{"compound": "interstitial O atom beneath the tetragonal WSi2(112) surface with Si termination", "system": "weakest-bound O at 4.8 atoms/nm² (4/cell), most stable subsurface site at depth ≤ 2.15 Å, others still adsorbed", "method": "rev-vdW-DF2", "distance from O to the nearest W [Å]": 2.23}